Computed values

Crystal & Space group & Method & Result \\
\hline
SiBi4Te7 & P-3m1 & GFN1-xTB (tight binding) & elastic constant C44 38.36 GPa; Poisson's ratio (Hill average) 0.413 \\
Hf2AsP & R3m & PET-OMAD-S (machine-learned potential) & elastic constant C44 116.1 GPa; Poisson's ratio (Hill average) 0.267; longitudinal speed of sound in a polycrystal 4.775 km/s; transverse speed of sound in a polycrystal 2.694 km/s; elastic Debye temperature 338.0 K \\
Pd-Ni compound Pd5Ni2 & I4/mmm & MEAM (force field) & elastic constant C44 78.16 GPa; Poisson's ratio (Hill average) 0.362; longitudinal speed of sound in a polycrystal 4.886 km/s; transverse speed of sound in a polycrystal 2.275 km/s; elastic Debye temperature 318.7 K \\
WRu3Si2 & P4/mmm & PET-OMat-S (machine-learned potential) & elastic constant C44 114.4 GPa; Poisson's ratio (Hill average) 0.296 \\